Calculated properties

According to HSE06, molybdenum incorporated on the aluminum sublattice (MoAl) in YAl₃N₄ (Cm) (ordered-alloy cell, site 2a, N coordination number 4, mean distance to these N atoms 1.95 Å, with elemental reference states as the atomic chemical potentials) (remark: a hybrid suits this metal reservoir poorly; not checked against measurements) has an E_form (E_F at midgap) of 2.62 eV, a lowest-formation-energy charge state at midgap of 2 e, a formation energy (charge +3, Fermi level at VBM) of -2.34 eV, a formation energy (charge +2, Fermi level at VBM) of -1.12 eV, a formation energy (charge +1, Fermi level at VBM) of 0.95 eV and a formation energy (charge 0, Fermi level at VBM) of 3.88 eV.
At the rev-vdW-DF2 with HSE06 band edges level, hafnium incorporated on the tantalum sublattice (HfTa) in orthorhombic Ta₃N₅ (4c Wyckoff site, 6 N neighbors at an average of 2.08 Å, chemical potentials referenced to the elemental phases (Δμ_i = 0)) (remark: not checked against measurements) shows an E_form (E_F at midgap) of -0.62 eV and a lowest-formation-energy charge state at midgap of -1 e.
At the r2SCAN with HSE06 band edges level, antimony incorporated on the aluminum sublattice (SbAl) in ordered Sc₀.₁₂₅Al₀.₈₇₅N (Cm) (ordered-alloy cell, site 2a, N coordination number 4, mean distance to these N atoms 1.91 Å, with elemental reference states as the atomic chemical potentials) (remark: not checked against measurements) shows an E_form (E_F at midgap) of 5.90 eV and a lowest-formation-energy charge state at midgap of 2 e.
According to HSE06, tungsten incorporated on the germanium sublattice (WGe) in zinc blende Ge₀.₅Si₀.₅ (each chemical potential set to the energy per atom of the pure element) (remark: a hybrid suits this metal reservoir poorly; not checked against measurements) has an E_form (E_F at midgap) of 3.65 eV, a lowest-formation-energy charge state at midgap of 0.00 e, a formation energy (charge 0, Fermi level at VBM) of 3.65 eV and a formation energy (charge -1, Fermi level at VBM) of 4.45 eV.
At the r2SCAN with HSE06 band edges level, an iron interstitial defect (Feᵢ) in B1 MgO (each chemical potential set to the energy per atom of the pure element) (remark: a lower state may be missing; not checked against measurements) shows an E_form (E_F at midgap) of 8.18 eV and a lowest-formation-energy charge state at midgap of 2 e.
According to HSE06, a potassium interstitial defect (Kᵢ) in 4H-SiC (each chemical potential set to the energy per atom of the pure element) (remark: a lower state may be missing; not checked against measurements) has an E_form (E_F at midgap) of 12.19 eV, a lowest-formation-energy charge state at midgap of 1 e and a formation energy (charge +1, Fermi level at VBM) of 10.62 eV.
At the HSE06 level, chromium incorporated on the molybdenum sublattice (CrMo) in rhombohedral MoS₂ (each chemical potential set to the energy per atom of the pure element) (remark: a hybrid suits this metal reservoir poorly; not checked against measurements) shows an E_form (E_F at midgap) of 1.74 eV, a lowest-formation-energy charge state at midgap of 0.00 e, a formation energy (charge 0, Fermi level at VBM) of 1.74 eV, a formation energy (charge -1, Fermi level at VBM) of 2.50 eV and a formation energy (charge -2, Fermi level at VBM) of 3.79 eV.
At the r2SCAN+rVV10 with HSE06 band edges level, P on Sb's site in AlSb (F-43m) (with the pure elements as reservoirs) (remark: not checked against measurements) shows an E_form (E_F at midgap) of -0.55 eV and a lowest-formation-energy charge state at midgap of 0.00 e.
According to rev-vdW-DF2 with HSE06 band edges, La on Ga's site in alpha-Ga2O3 (R-3c) (with the pure elements as reservoirs) (remark: not checked against measurements) has an E_form (E_F at midgap) of -1.40 eV and a lowest-formation-energy charge state at midgap of 0.00 e.
At the rev-vdW-DF2 with HSE06 band edges level, interstitial Ta in rutile GeO2 (P42/mnm) (with the pure elements as reservoirs) (remark: a lower state may be missing; an unsure finite-size correction; not checked against measurements) shows an E_form (E_F at midgap) of 0.77 eV and a lowest-formation-energy charge state at midgap of 5 e.
At the r2SCAN with HSE06 band edges level, antimony incorporated on the copper sublattice (SbCu) in cuprite Cu₂O (each chemical potential set to the energy per atom of the pure element) (remark: not converged with the cell's size; not checked against measurements) shows an E_form (E_F at midgap) of 1.21 eV and a lowest-formation-energy charge state at midgap of 1 e.
At the HSE06 level, silver incorporated on the gallium sublattice (AgGa) in CuAu-ordered Ga₀.₅Al₀.₅As (P-4m2) (ordered structure, atoms exchanged with the bulk elements) (remark: not checked against measurements) shows an E_form (E_F at midgap) of 2.35 eV, a lowest-formation-energy charge state at midgap of -2 e, a formation energy (charge +1, Fermi level at VBM) of 2.93 eV, a formation energy (charge 0, Fermi level at VBM) of 2.94 eV, a formation energy (charge -1, Fermi level at VBM) of 3.40 eV and a formation energy (charge -2, Fermi level at VBM) of 4.20 eV.
At the r2SCAN+rVV10 with HSE06 band edges level, carbon incorporated on the tellurium sublattice (CTe) in ZnTe (F-43m) (each chemical potential set to the energy per atom of the pure element) (remark: not checked against measurements) shows an E_form (E_F at midgap) of 3.98 eV and a lowest-formation-energy charge state at midgap of -2 e.
According to rev-vdW-DF2 with HSE06 band edges, rhenium incorporated on the silicon sublattice (ReSi) in beta-Si₃N₄ (each chemical potential set to the energy per atom of the pure element) (remark: not checked against measurements) has an E_form (E_F at midgap) of 6.29 eV and a lowest-formation-energy charge state at midgap of 0.00 e.
At the rev-vdW-DF2 with HSE06 band edges level, interstitial As in rhombohedral Bi2Te3 (R-3m) (with the pure elements as reservoirs) (remark: a lower state may be missing; not checked against measurements) shows an E_form (E_F at midgap) of 1.41 eV and a lowest-formation-energy charge state at midgap of 3 e.
At the r2SCAN with HSE06 band edges level, a palladium interstitial defect (Pdᵢ) in rutile SnO₂ (P4₂/mnm) (each chemical potential set to the energy per atom of the pure element) (remark: a lower state may be missing; not checked against measurements) shows an E_form (E_F at midgap) of 2.48 eV and a lowest-formation-energy charge state at midgap of 2 e.